NH3 + GeH2(GeH3)2 reaction yielding GeH4 + GeH2(NH2)(GeH3) in water, 1 M undissociated species in pure water, implicit solvent only by PBE0-D3(BJ)/SMD//B3LYP-D4 (remark: checked against only a few measurements) => free energy of reaction ΔGr (T = 25 °C) 45.5 kJ/mol
reaction of SiF2(NH2)2 with H3PO4 in aqueous solution to form NH3 and SiF2(NH2)(OP(O)(OH)2), 1 M undissociated species in pure water, implicit solvent only by ωB97M-V/C-PCM//B3LYP-D4 (remark: checked against only a few measurements) => free energy of reaction ΔGr (T = 25 °C) -29.1 kJ/mol
HF + Ge(OH)3(NHGeH3) reaction yielding GeH3(NH2) + GeF(OH)3 in water, 1 M undissociated species in pure water, implicit solvent only by LC-ωPBE-D3(BJ)/SMD//B3LYP-D4 (remark: checked against only a few measurements; the continuum hydrates HF too weakly) => free energy of reaction ΔGr (T = 25 °C) -32.5 kJ/mol
formation of ZrF(OH)3 and Zr(OH)4 from H2O and Zr(OH)3(OZrF(OH)2) in an aqueous medium, 1 M undissociated species in pure water, implicit solvent only by DLPNO-CCSD(T)/CBS//B3LYP-D4 plus ωB97M-V/SMD solvation (remark: checked against only a few measurements) => free energy of reaction ΔGr (T = 25 °C) 15.4 kJ/mol
H2O2 + Ge(OH)(GeH3)3 reaction yielding H2O + Ge(OOH)(GeH3)3 in water, 1 M undissociated species in pure water, implicit solvent only by LC-ωPBE-D3(BJ)/SMD//B3LYP-D4 (remark: checked against only a few measurements) => free energy of reaction ΔGr (T = 25 °C) 4.5 kJ/mol
H2O + Ge(OH)3(OSiH3) reaction yielding SiH3(OH) + Ge(OH)4 in water, 1 M undissociated species in pure water, implicit solvent only by LC-ωPBE-D3(BJ)/SMD//B3LYP-D4 (remark: checked against only a few measurements) => free energy of reaction ΔGr (T = 25 °C) 1.9 kJ/mol
HF + SiF(OH)2(OSiF3) reaction yielding SiF4 + SiF(OH)3 in water, 1 M undissociated species in pure water, implicit solvent only by LC-ωPBE-D3(BJ)/SMD//B3LYP-D4 (remark: checked against only a few measurements; the continuum hydrates HF too weakly) => free energy of reaction ΔGr (T = 25 °C) -12.2 kJ/mol
the aqueous reaction H3PO4 + Si(OH)2(SiH3)2 → Si(OH)2(SiH3)(OP(O)(OH)2) + SiH4, undissociated molecules at 1 mol/L in pure water, no explicit solvent by ωB97M-V/SMD//B3LYP-D4 (remark: checked against only a few measurements) => free energy of reaction ΔGr (T = 25 °C) -124.8 kJ/mol, electronic reaction energy ΔE -127.0 kJ/mol
NH2OH + Si(OH)(NHSiH3)3 reaction yielding Si(OH)(ONH2)(NHSiH3)2 + SiH3(NH2) in water, 1 M undissociated species in pure water, implicit solvent only by r2SCAN-D4/SMD//B3LYP-D4 (remark: checked against only a few measurements) => free energy of reaction ΔGr (T = 25 °C) -28.7 kJ/mol
aqueous reaction HF + C6H15FSi4 (SMILES F[Si]12C[SiH]3C[SiH](C[SiH](C3)C1)C2) → C6H16F2Si4 (SMILES C[SiH]1C[SiH]2C[SiH](C1)C[Si](F)(F)C2), 1 M undissociated species in pure water, implicit solvent only by ωB97M-V/SMD//B3LYP-D4 (remark: checked against only a few measurements; the continuum hydrates HF too weakly) => free energy of reaction ΔGr (T = 25 °C) -96.4 kJ/mol, electronic reaction energy ΔE -130.9 kJ/mol
formation of Si(OH)4 and ZrCl(OH)3 from HCl and Zr(OH)3(OSi(OH)3) in an aqueous medium, 1 M undissociated species in pure water, implicit solvent only by r2SCAN-D4/SMD//B3LYP-D4 (remark: checked against only a few measurements) => free energy of reaction ΔGr (T = 25 °C) -32.3 kJ/mol
the aqueous reaction CH3C(O)OOH + SiF3(SnH3) → CH3COOH + SiF3(OSnH3), undissociated molecules at 1 mol/L in pure water, no explicit solvent by ωB97M-V/SMD//B3LYP-D4 (remark: checked against only a few measurements) => free energy of reaction ΔGr (T = 25 °C) -476.0 kJ/mol, electronic reaction energy ΔE -482.2 kJ/mol